Calculations on a Ga atom (bonded to 4 O; 3.91 Å from the defect) at an O vacancy holding one H (charge +1; as H on metal; the missing O was bonded to 3 In; nearest metals In at 2.0 Å, In at 2.0 Å, In at 2.2 Å, Ga at 3.5 Å and Zn at 3.7 Å) in amorphous In-Ga-Zn oxide (In:Ga:Zn = 3:1:2) with r²SCAN (remark: not checked against measurements; a learned potential made the glass; without the cell's charged background, about 0.2 eV higher per unit of positive charge; with the core hole its sign may differ) yield an initial-state Ga 1s core-level shift (CLS) from the mean Ga binding energy in the defect-free film of -0.01 eV and an initial-state Ga 1s core-level binding energy shift relative to the same atom in the defect-free structure of 0.05 eV.

With r²SCAN, we obtain for a Ga atom (bonded to 4 O; to 5 O without the defect; 3.88 Å from the defect) at interstitial H (charge -1; as H on metal; nearest metals Zn at 1.6 Å, In at 2.1 Å, Ga at 2.3 Å, Ga at 2.9 Å and Ga at 3.0 Å) in amorphous InGaZnO4 cooled from the melt at 270 K/ps (remark: not checked against measurements; a learned potential made the glass; usually not the lowest form at this charge; without the cell's charged background, about 0.2 eV higher per unit of positive charge; with the core hole its sign may differ) an initial-state Ga 1s core-level shift (CLS) from the mean Ga binding energy in the defect-free film of -0.35 eV and an initial-state Ga 1s core-level binding energy shift relative to the same atom in the defect-free structure of -0.01 eV.

Calculations on a Ga atom (bonded to 5 O; 3.52 Å from the defect) at interstitial H (charge +1; as a hydroxyl; nearest metals Ga at 2.4 Å, In at 2.4 Å, Zn at 2.5 Å, Ga at 2.6 Å and Ga at 2.9 Å) in a-InGaZnO (In:Ga:Zn = 2:3:1) with r²SCAN (remark: not checked against measurements; a learned potential made the glass; without the cell's charged background, about 0.2 eV higher per unit of positive charge; with the core hole its sign may differ) yield an initial-state Ga 1s core-level shift (CLS) from the mean Ga binding energy in the defect-free film of 0.13 eV and an initial-state Ga 1s core-level binding energy shift relative to the same atom in the defect-free structure of 0.02 eV.

With r²SCAN, we obtain for a Ga atom (bonded to 4 O; 3.54 Å from the defect) at an O vacancy holding two H (charge 0; as two H on metals; the missing O was bonded to 1 Ga and 3 Zn; nearest metals Zn at 2.0 Å, Zn at 2.1 Å, Ga at 2.6 Å, Zn at 2.8 Å and Zn at 3.3 Å) in a-InGaZnO (In:Ga:Zn = 1:3:6) (remark: not checked against measurements; a learned potential made the glass; with the core hole its sign may differ) an initial-state Ga 1s core-level shift (CLS) from the mean Ga binding energy in the defect-free film of 0.01 eV and an initial-state Ga 1s core-level binding energy shift relative to the same atom in the defect-free structure of 0.05 eV.

Calculations on a Ga atom (with a share of the trapped electrons; neighbours O at 1.88, 1.92 and 1.96 Å; nearest metal In at 2.78 Å; 1.61 Å from the defect) at an O vacancy (charge 0; the missing O was bonded to 2 In and 1 Ga; nearest metals Ga at 1.6 Å, In at 2.0 Å, In at 2.6 Å, In at 2.9 Å and In at 3.7 Å) in amorphous In-Ga-O with In:Ga = 3:1 with r²SCAN (remark: not checked against measurements; a learned potential made the glass; with the core hole its sign may differ) yield an initial-state Ga 1s core-level shift (CLS) from the mean Ga binding energy in the defect-free film of 0.09 eV and an initial-state Ga 1s core-level binding energy shift relative to the same atom in the defect-free structure of 0.14 eV.

Calculations on a Ga atom (bonded to 4 O; 2.98 Å from the defect) at an O vacancy holding one H (charge +1; as H on metal; the missing O was bonded to 2 In and 1 Ga; nearest metals Ga at 1.9 Å, In at 2.2 Å, In at 2.4 Å, Ga at 3.0 Å and Ga at 3.4 Å) in amorphous In-Ga oxide (In:Ga = 1:2) with r²SCAN (remark: not checked against measurements; a learned potential made the glass; without the cell's charged background, about 0.2 eV higher per unit of positive charge; with the core hole its sign may differ) yield an initial-state Ga 1s core-level shift (CLS) from the mean Ga binding energy in the defect-free film of 0.58 eV and an initial-state Ga 1s core-level binding energy shift relative to the same atom in the defect-free structure of 0.32 eV.

With r²SCAN, we obtain for a Ga atom (bonded to 4 O; 3.67 Å from the defect) at interstitial H (charge +1; as a hydroxyl; nearest metals Ga at 2.4 Å, Ga at 2.4 Å, Ga at 2.7 Å, Ga at 2.7 Å and Ga at 2.7 Å) in Ga2O3 with an amorphous structure (remark: not checked against measurements; a learned potential made the glass; without the cell's charged background, about 0.2 eV higher per unit of positive charge; with the core hole its sign may differ) an initial-state Ga 1s core-level shift (CLS) from the mean Ga binding energy in the defect-free film of 0.18 eV and an initial-state Ga 1s core-level binding energy shift relative to the same atom in the defect-free structure of 0.07 eV.

Calculations on a Ga atom (neighbours O at 1.82, 1.83, 1.84 and 1.92 Å; nearest metal In at 2.77 Å) in amorphous In-Ga-O with In:Ga = 1:1 (defect-free, melt-quenched sample 3) with r²SCAN (remark: not checked against measurements; a learned potential made the glass) yield an initial-state Ga 1s core-level shift (CLS) from the mean Ga binding energy in the defect-free film of 0.11 eV.